DFT results

At the r²SCAN+rVV10 level, the etch step (*CH2)SiF2(CH3) + HF(g) + NH3(g) → *CH3 + NH3(g) + SiF3(CH3)(g) (HF breaking the last Si-C back bond, with NH3 as the proton's relay) on low-cristobalite SiO₂(101) carrying 4.9 single silanol (≡Si–OH) sites per nm² (simulation cell of 1.63 nm²) (remark: the saddle covers only a later part of the step) shows a μ⊥(TS) − μ⊥(initial surface) per cell, positive toward the vacuum of 0.19 e Å.
According to r²SCAN+rVV10, the etch step (*Ge)2(*SiCl)SiCl + HCl(g) → (*Ge)(*SiCl)SiCl2 + *GeH (HCl breaking the Si-Ge back bond; Ge in place of two of the site's Si neighbours) on Si(100)-(2×1), with one Cl on each dimer atom (1.18 nm² cell) has a μ⊥(TS) − μ⊥(initial surface) per cell, positive toward the vacuum of -0.06 e Å, a Hirshfeld partial charge on the reacting germanium in the transition state of 0.05 e, a Hirshfeld partial charge on the reacting silicon in the transition state of 0.16 e, a Hirshfeld partial charge on the reacting chlorine in the transition state of -0.15 e, a Hirshfeld partial charge on the reacting hydrogen in the transition state of -0.04 e and a shift in the cell's outward dipole moment in the adsorbed-product state, referenced to the surface before the step of -0.02 e Å.